orthorhombic W8TiSi (space group Cmmm); r2SCAN; volumetric mass density: 16.54 g/cm^3; energy above the lowest-energy combination of other phases: 180 meV per atom; cohesive energy (E_coh): 7.30 eV/atom; electronic density of states at the Fermi level N(EF): 0.82 per eV per atom
monoclinic Al3Be2Cu5Y2 (space group P2/m); r2SCAN; volumetric mass density: 5.55 g/cm^3; energy above the lowest-energy combination of other phases: 16 meV per atom; cohesive energy (E_coh): 4.21 eV/atom; electronic density of states at the Fermi level N(EF): 0.37 per eV per atom
rhombohedral FeTcTi2 (space group R-3m); r2SCAN; volumetric mass density: 7.36 g/cm^3; energy above the lowest-energy combination of other phases: 11 meV per atom; cohesive energy (E_coh): 5.44 eV/atom; electronic density of states at the Fermi level N(EF): 0.60 per eV per atom
Fe2TaAl (space group P4/mmm); r2SCAN; volumetric mass density: 10.51 g/cm^3; energy above the lowest-energy combination of other phases: 25 meV per atom; cohesive energy (E_coh): 5.48 eV/atom
orthorhombic Cr2VC2 (space group Cmcm); r2SCAN; volumetric mass density: 6.18 g/cm^3; electronic density of states at the Fermi level N(EF): 0.598 per eV per atom
Li2PbGeTe4 (space group I-42m); PBEsol; volumetric mass density: 5.85 g/cm^3; energy above the lowest-energy combination of other phases: 61 meV per atom
tetragonal ZrBe4N4 (space group I4/m); r2SCAN; volumetric mass density: 4.28 g/cm^3; cohesive energy (E_coh): 5.67 eV/atom; electronic density of states at the Fermi level N(EF): 0.022 per eV per atom
tetragonal GaKTe2 (space group I4/mcm); r2SCAN+rVV10; volumetric mass density: 4.80 g/cm^3; energy above the lowest-energy combination of other phases: -54 meV per atom; cohesive energy (E_coh): 3.08 eV/atom